Simulation summary

formula & system & functional & remark & isotropic ⁶⁹Ga hyperfine coupling a [MHz] & axial ⁶⁹Ga hyperfine coupling b (A∥ = a + 2b) [MHz] \\
\hline
alpha-GaN & In replacing Ga next to a N monovacancy (In$_{\mathrm{Ga}}$–V$_{\mathrm{N}}$), charge +2, spin 1/2, about Cs symmetry, nucleus: Ga with 4 N at 1.94 to 1.95 Å, 3.29 Å from the atom with the most spin, mean of 2 alike & DD-PBE0 on HSE06 geometries & rough, as it's sensitive to the k-mesh; the isotropic part lacks core polarization & 18.1 & 1.76 \\